We ran DFT-r2SCAN on Cs4Pb2Cl4I3Br (Amm2) and found that its formation energy is -1.8 eV per atom.

We ran DFT (LDA) on Hf3GeCN (P-3m1) (remark: doubtful: it includes the strain energy of another functional's geometry) and found that its formation energy is -1.3 eV per atom.

When Mg3Pb4S3Se4 (R3m) is calculated with DFT-HSE06, the formation energy is -0.9 eV per atom.

When Ti7Mn2 (C2/m) is calculated with DFT-HSE06 (remark: doubtful: it includes the strain energy of another functional's geometry), the formation energy is 0.2 eV per atom.

We ran DFT-PBEsol on La5Nb2O12 (C2/m) and found that its formation energy is -3.4 eV per atom.

We ran vdW-DF3-opt1 on Ta4ReMo2Ir (Pmmm) (remark: doubtful: it includes the strain energy of another functional's geometry) and found that its formation energy is -0.4 eV per atom.

When Li2RaSnSe4 (I-42m) is calculated with DFT-PBEsol, the formation energy is -1.1 eV per atom.

When InGa4Sb5 (Imm2) is calculated with MACE-MPA-0+D3(BJ) (machine-learned potential), the formation energy is -0.1 eV per atom.

When Ta3VIr2Co4 (Amm2) is calculated with DFT-PBEsol, the formation energy is -0.3 eV per atom.

When Pd2NiSb6 (P-31m) is calculated with r²SCAN+rVV10 (remark: doubtful: it includes the strain energy of another functional's geometry), the formation energy is -0.2 eV per atom.

We ran DFT-r2SCAN on Zr2IrP (P21/m) and found that its formation energy is -1.2 eV per atom.

When BaAu2Sn (R-3m) is calculated with rMS-RPBEl (remark: doubtful: it includes the strain energy of another functional's geometry), the formation energy is -0.6 eV per atom.

When Ta2Pd3 (I4/mmm) is calculated with r²SCAN+SOC (remark: doubtful: it includes the strain energy of another functional's geometry), the formation energy is -0.3 eV per atom.

When In4Bi3SbO8 (R-3m) is calculated with DFT-HSE06 (remark: doubtful: it includes the strain energy of another functional's geometry), the formation energy is -1.2 eV per atom.

When Hf3V2S10 (C2/m) is calculated with DFT (LDA) (remark: doubtful: it includes the strain energy of another functional's geometry), the formation energy is -1.4 eV per atom.

When ScZr5N6 (C2/m) is calculated with DFT-r2SCAN, the formation energy is -2.0 eV per atom.